Calculated properties

Task: estimate the r2SCAN result for Zr5NiSb3 in P63/mcm.
Answer: net magnetization 0.00 μB/atom

Task: estimate the r2SCAN result for tetragonal Zr$_{3}$Ir in I-42m.
Answer: B$_{0}$ 127 GPa

Task: estimate the r2SCAN result for GeV4Te4S4 in F-43m.
Answer: density ρ 4.86 g/cm³, signed distance to the hull of all other phases (positive above) 68 meV per atom and cohesive energy (E$_{coh}$) 4.11 eV atom⁻¹

Q: What does r2SCAN give for Zn3MnS4 in P3m1?
A: The density ρ is 3.93 g/cm³, the signed distance to the hull of all other phases (positive above) is 10 meV per atom and the cohesive energy (E$_{coh}$) is 3.44 eV atom⁻¹.

Task: estimate the r2SCAN result for hexagonal DyZnGa in P6$_{3}$/mmc.
Answer: atomic volume 19.9 Å³ per atom

Q: What does r2SCAN give for LaRhPt3B in P6/mmm (remark: the magnetic order is undecided)?
A: The net magnetization is 0.03 μB/atom.

Q: What does r2SCAN give for CsCuCoF6 in C2/c?
A: The ΔE$_{f}$ is -2.34 eV atom⁻¹.

Q: What does HSE06 give for tetragonal Ca$_{2}$MgHgS$_{4}$ in I-42m?
A: The calculated bandgap energy is 2.97 eV.